## NbPdSi [P-62m], (10-10) surface, 3.7 Å film
DFT-r2SCAN results
density of electronic states g(E) within roughly 0.2 eV on either side of the Fermi level: 0.607 states/eV per atom

## Al3CuIr2Ru2 [R-3m], (10-10) slab, 3.6 Å thick film
DFT (LDA) results
density of electronic states g(E) within roughly 0.2 eV on either side of the Fermi level: 0.972 states/eV per atom